DFT results

Formula & System & Method & Remark & Result \\
\hline
otherwise Cl-passivated Si(001)-(2 × 1) surface & reaction GeH3Cl(g) → GeH3* + Cl* (dissociative adsorption) at the two atoms of one dimer (bare Si and bare Si), in-plane supercell area of 2.36 nm² & transition-state theory on rev-vdW-DF2//r2SCAN+rVV10 & r2SCAN+rVV10 missed its lab check on barriers & log10 of the gas-surface reaction rate per available site (s⁻¹) at a reactant partial pressure of 1 Torr and 1000 °C 4.5; log10(k$_{f}$/s⁻¹) at 400 °C starting from the adsorbed pre-reaction complex 11.5; log10(k$_{f}$/s⁻¹) at 600 °C starting from the adsorbed pre-reaction complex 11.8; log10(k$_{f}$/s⁻¹) at 800 °C starting from the adsorbed pre-reaction complex 12.0; log10(k$_{f}$/s⁻¹) at 1000 °C starting from the adsorbed pre-reaction complex 12.1 \\
α-cristobalite SiO$_{2}$(101) with a single-silanol density of 4.9 × 10^14 cm⁻² & etch step (*O)3Si(OH) + HCl(g) → (*O)2SiCl(OH) + *OH (HCl breaking the Si-O back bond), surface area of 1.63 nm² per cell & transition-state theory on rev-vdW-DF2//r2SCAN+rVV10 & r2SCAN+rVV10 missed its lab check on barriers & base-10 logarithm of the forward rate per unoccupied site in s⁻¹, from the gas at 1 Torr, 25 °C -16.3; base-10 logarithm of the forward rate per unoccupied site in s⁻¹, from the gas at 1 Torr, 250 °C -8.6; base-10 logarithm of the forward rate per unoccupied site in s⁻¹, from the gas at 1 Torr, 600 °C -4.4; log10 of the rate coefficient in s⁻¹ for crossing the activation barrier from the adsorbed state, 25 °C -12.2; log10 of the rate coefficient in s⁻¹ for crossing the activation barrier from the adsorbed state, 250 °C -1.9; log10 of the rate coefficient in s⁻¹ for crossing the activation barrier from the adsorbed state, 600 °C 3.6 \\